Crystal  System  Functional  Remark  a_iso(¹⁷O) [MHz]  Anisotropic part b of the ¹⁷O hyperfine interaction (A∥ = a_iso + 2b) [MHz]  Electric quadrupole interaction constant eQV_zz/h of O-17 [MHz]  Voronoi spin population of the atom [electrons]
m-HfO₂  C replacing O next to Si replacing Hf, charge -1, spin 1/2, on the O site with 4 Hf at a mean 2.20 Å, about C1 symmetry, nucleus: O with 3 Hf at 2.03 to 2.14 Å, 3.06 Å from the atom with the most spin  PBEsol on HSE06 geometries  this charge is never the stable one  -6.90  -3.93  -0.70  0.031